compound & symmetry & case & functional & remark & result \\
\hline
Cr3Si-type Mo3Si & - & Ir_Mo, 1 in 24 & DFT (PBEsol) & - & electronic DOS in a window of about ±0.4 eV centered on the Fermi energy 0.523 states/eV per atom \\
Zr2TiMnS6 & R3, no. 146 & neutral V_Zr (site 1 of 2), 30-atom cell & r2SCAN meta-GGA & - & electronic DOS in a window of about ±0.4 eV centered on the Fermi energy 0.296 states/eV per atom; DOS spin polarization near EF -18.76 %; total magnetic moment per cell 12.9 μ_B; maximum local spin moment 4.139 μ_B \\
(10-11)-oriented Pd3Te4 surface & R-3m, no. 166 & 3.5 Å film & DFT-LDA & doubtful & electron work function 5.19 eV \\
alpha-PbO2-type SnO2 & Pbcn, no. 60 & Li_Sn, 1 in 16 & DFT (PBEsol) & - & total magnetic moment per cell 3 μ_B; maximum local spin moment 0.452 μ_B \\
(101)-oriented Ta2Al surface & I4/mcm, no. 140 & 17.8 Å film & r2SCAN+SOC & - & electronic DOS in a window of about ±0.2 eV centered on the Fermi energy 0.670 states/eV per atom \\
(110)-oriented V5Sb4 surface & I4/m, no. 87 & 13.8 Å film & optPBE-vdW & - & electronic DOS in a window of about ±0.2 eV centered on the Fermi energy 0.756 states/eV per atom \\
(100)-oriented KLiCrO4 surface & I-4, no. 82 & 8.3 Å film & r2SCAN+rVV10 & - & E_vac − E_CBM 4.01 eV \\
NbMo3W2CN5 & Pm, no. 6 & - & PET-MAD-S 1.6 (machine-learned potential) & - & E_form -0.49 eV per atom \\
MgScHfFe & P4mm, no. 99 & neutral Hf_Fe, 32-atom cell & DFT (PBEsol) & - & electronic DOS in a window of about ±0.4 eV centered on the Fermi energy 0.897 states/eV per atom \\
Ti2IrPdCu2Al2 & P-4m2, no. 115 & Fe_Pd, 1 in 4 & r2SCAN meta-GGA & - & electronic DOS in a window of about ±0.4 eV centered on the Fermi energy 0.557 states/eV per atom \\
Y3NO3 & R-3m, no. 166 & C_N, 1 in 4 & vdW-DF-cx & - & computed largest gap near EF 1.220 eV; computed gap between the highest occupied and lowest unoccupied levels 0.000 eV \\
Sb2AsS2 & C2/m, no. 12 & C_As, 1 in 6 & r2SCAN+D3(BJ)-ATM & - & substitutional energy 3.21 eV \\